Within r2SCAN+rVV10//rev-vdW-DF2, CH$_{2}$CHCHCH$_{2}$ on Si-terminated C54-TiSi$_{2}$(111) (remark: the same calculation in rev-vdW-DF2 missed its lab check) is found to have an energy of adsorption (negative = exothermic) of -1.35 eV and a formation energy referenced to gas-phase CH$_{4}$ and H$_{2}$ of 4.00 eV.